r²SCAN+rVV10 predicts that a surface N atom (bonded to 5 Ti, and to Hf of the adsorbate; 0.1 Å above the adsorbate-free surface's top heavy atom) beside the adsorbed product of the step Hf(NMe2)3* → Hf(NMe2)2* + NMe2* (earlier: Hf(NMe2)4 dissociates at its bond to NMe2) on TiN(100) (clean surface) (coverage 0.86 per nm²) (remark: the program warned about the relaxation's electronic state; the product may have lower forms) has a N-Ti bond length (min) of 2.07 Å, a largest bond length d(N–Ti) of 2.25 Å and a d(N–Hf_ads) of 2.05 Å.